Calculated properties

P<sub>2</sub>Se<sub>3</sub> (space group P2<sub>1</sub>/m); PET-OMAD-S (machine-learned potential); atomic volume 21 Å³ per atom
BaCuInSn intermetallic (space group R3m), constrained to the BaPdInSn lattice; AM05; computed band gap 0.0 eV
IrPtCu<sub>2</sub>Al<sub>4</sub> intermetallic (space group Cmm2); r²SCAN+SOC; atomic volume 14 Å³ per atom
Ga3BN4 (space group P-43m); WC; computed band gap 2.5 eV